According to r2SCAN meta-GGA, Ni3Y5 (No. 63) has an energy of formation of -0.26 eV/atom. At the r2SCAN+rVV10 level, Y4O9 (No. 12) shows an energy of formation of -2.93 eV/atom. At the r2SCAN meta-GGA level, Ti2K2O5 (No. 12) shows an energy of formation of -2.91 eV/atom. At the r2SCAN+rVV10 level, Hf2Ge8TaMoF32 (P-1) shows an energy of formation of -2.81 eV/atom. At the r2SCAN+rVV10 level, RbHf12B16Bi7 (No. 156) shows an energy of formation of -0.77 eV/atom. At the r2SCAN meta-GGA level, RhReHf2 (No. 123) shows an energy of formation of -0.75 eV/atom. According to r2SCAN meta-GGA, CaFe2O4-type Gd2BaO4 has an energy of formation of -3.48 eV/atom. According to r2SCAN meta-GGA, AlF3 (No. 191) has an energy of formation of -3.86 eV/atom. As measured, AlF3 (hexagonal, R-3c) has a formation enthalpy of -1510.4 kJ/mol (298 K). At the r2SCAN meta-GGA level, Bi16AuZr15O56 (P1) shows an energy of formation of -2.46 eV/atom. According to r2SCAN+rVV10, AlGeAsO6 (No. 150) has an energy of formation of -2.03 eV/atom. According to r2SCAN+rVV10, Be3PON3 (No. 36) has an energy of formation of -1.66 eV/atom. According to DFT (PBEsol), Ca4IrIn (F-43m) has an energy of formation of -0.33 eV/atom. At the r2SCANh level, ReNb7Ta7RhO40 (No. 1) shows an energy of formation of -2.70 eV/atom. According to r2SCAN meta-GGA, Ni21Mo2B7 (No. 225) has an energy of formation of -0.16 eV/atom. At the r2SCAN meta-GGA level, Hf13Mo3N16 (P3m1) shows an energy of formation of -1.58 eV/atom. At the r2SCAN meta-GGA level, Ti20Li9N30 (No. 5) shows an energy of formation of -1.54 eV/atom. At the r2SCAN+D4 level, TiGaTeSe2Cl (No. 164) shows an energy of formation of -1.03 eV/atom. At the r2SCAN+rVV10 level, Ra2Ba2O(O2)3 (C2/m) shows an energy of formation of -2.21 eV/atom. At the r2SCAN+rVV10 level, SnGa2ZnN4 (No. 7) shows an energy of formation of -0.43 eV/atom. According to HSEsol, In8Ag8SbTe7S7At (No. 1) has an energy of formation of -0.38 eV/atom. At the r2SCAN meta-GGA level, VTi2CrN4 (No. 119) shows an energy of formation of -1.49 eV/atom. At the r2SCAN meta-GGA level, Al2Ag2TeS3 (No. 5) shows an energy of formation of -0.77 eV/atom. At the r2SCAN meta-GGA level, GaCd2LiO4 (No. 7) shows an energy of formation of -1.69 eV/atom. According to r2SCAN meta-GGA, V8Ag7O24 (No. 5) has an energy of formation of -1.87 eV/atom. At the r2SCAN meta-GGA level, Hf3TiO8 (P-1) shows an energy of formation of -3.65 eV/atom. At the r2SCAN meta-GGA level, Al2CS (No. 6) shows an energy of formation of -0.69 eV/atom. According to r2SCAN+rVV10, MgLu4Cs2Te8 (No. 51) has an energy of formation of -1.47 eV/atom. At the r2SCAN meta-GGA level, Dy2Hf2O7 (Fd-3m) shows an energy of formation of -3.85 eV/atom. According to DFT (PBEsol), Cu4LiSb (No. 216) has an energy of formation of -0.12 eV/atom. At the r2SCAN meta-GGA level, Al3WSc2 (No. 166) shows an energy of formation of -0.40 eV/atom. At the r2SCAN meta-GGA level, Ga19Ca5Si (No. 79) shows an energy of formation of -0.40 eV/atom. According to r2SCAN meta-GGA, W4Cu2O11Te2 (No. 139) has an energy of formation of -1.79 eV/atom.